Simulation summary

crystal; space group; case; functional; remark; electron affinity [eV]
Ta₂NbO₇F(1 1 0) surface; #65; top layer a half layer of F, then O, from the bulk band edges; r2SCAN; -; 5.56
Y2HfO5; Cmcm; (001) surface, ending in Y over O, from the bulk band edges; r2SCAN; -; -0.23
Bi₃SbS₆(1 0 -1) surface; #11; top layer S, then Bi, from the bulk band edges; r²SCAN+rVV10; -; 4.47
LaCuMnSe3; P21/m; (100) surface, ending in Se over Mn, Se and La, from the bulk band edges; HSE06; -; 4.49
ferrous telluride(0 0 1) surface; #67; top layer Te, then 2 Fe, from the bulk band edges; r²SCAN+rVV10; -; 4.11
Cd3Zn2TeSe4; Imm2; (010) surface, ending in CdTe over CdSe, from the bulk band edges; r²SCAN+rVV10; -; 4.43
chromous orthosilicate(1 1 1) surface; #70; top layer Cr, then O, from the bulk band edges; HSE06; -; 1.65
RbCd(CO3)F; P-6m2; (0001) surface, ending in CdCO3 over RbF, from the bulk band edges; HSE06; -; 3.51
Tl₆SCl₄(1 0 1) surface; #128; top layer Cl, then Tl, from the bulk band edges; r²SCAN+rVV10; -; 3.17
TlPrMo2O8; P4/nnc; (112) surface, ending in O over O and O, from the bulk band edges; HSE06; 4f levels left out; 3.03
AgAuF5; P-1; (011) surface, ending in F over F and AgAuF, from the bulk band edges; r2SCAN; -; 7.48
SrMgCoF₆(10-11) surface; #163; top layer F, then F and Co, from the bulk band edges; HSE06; -; 1.57
Ba₃Sc₂WO₉(10-11) surface; #164; top layer a half layer of BaO, then ScO₂, from the bulk band edges; r2SCAN; -; 2.05
Cd₂Zn₂Te₃Se(1 1 -1) surface; #5; top layer CdTe, then ZnTe, from the bulk band edges; r²SCAN+rVV10; -; 4.23
Ca₂BiFeO₆(1 1 1) surface; #12; top layer O, then O and O, from the bulk band edges; HSE06; -; 4.25
Sr₃NF₃(1 1 0) surface; #221; top layer a half layer of Sr₂F₂, then SrNF, from the bulk band edges; r2SCAN; The ionisation energy lies outside the usual range, so it may be wrong; -0.10
Pb₂(HF₂)(PF₆)F₂(1 1 1) surface; #2; top layer 3 F, then PbF, from the bulk band edges; HSE06; -; 2.08
GeSeS; P21/c; (100) surface, ending in SeS over Ge, from the bulk band edges; HSE06; -; 3.91
nickel gallium oxide(0 0 1) surface; #91; top layer a half layer of Ga, then NiGaO₄, from the bulk band edges; r²SCAN+U; -; 3.69
NaNiF3; Pnma; (001) surface, ending in 2 F over F, from the bulk band edges; r²SCAN+U; -; 2.38
LiNdTi₂O₆(1 0 0) surface; #26; top layer a half layer of LiO, then O, from the bulk band edges; r2SCAN; 4f levels left out; 4.02
La₁₅GdO₂₄(0 0 1) surface; #5; top layer LaO₂, then O, from the bulk band edges; r2SCAN; -; 0.56
MgTi₂(PO₄)₃(10-14) surface; #167; top layer O, then TiO, from the bulk band edges; HSE06; -; 4.65
hexaindium heptasulfide(1 0 -2) surface; #11; top layer In, then 2 S, from the bulk band edges; r2SCAN; -; 4.59
Ba₅B₄O₁₀F₂(0 0 1) surface; #15; top layer 2 O, then B and O, from the bulk band edges; HSE06; -; 0.18
tin(II) sulfate(0 0 1) surface; #62; top layer 2 O, then Sn and S, from the bulk band edges; HSE06; -; 2.23
MgGa₂SnAs₄(0 0 1) surface; #121; top layer a half layer of Ga, then 2 As, from the bulk band edges; r²SCAN+rVV10; -; 4.27
TiO(SO4); C2/c; (001) surface, ending in O over 3 O, from the bulk band edges; r2SCAN; -; 6.57
Sr₂ZnAsN(1 0 -1) surface; #11; top layer As, then Sr, from the bulk band edges; r2SCAN; -; 2.29
Ba3Sb4; Fdd2; (130) surface, ending in 0.5 Ba (out of 3 Ba) over half a plane of Sb, half a plane of Sb and Sb, from the bulk band edges; r²SCAN+rVV10; -; 3.20
RbV₃O₈(0 1 1) surface; #11; top layer O, then O and O, from the bulk band edges; r2SCAN; -; 5.39
In₃AlSb₄(2 1 0) surface; #215; top layer Sb, then InAl, from the bulk band edges; r²SCAN+rVV10; -; 3.92